Computed values

Crystal  Symmetry  Functional  Result
La2PtSe  #166  r2SCAN+rVV10  states at the Fermi level 0.47 per eV per atom
YAg2BiSe4  #10  DFT-r2SCAN  mean electron effective mass 0.22 m_e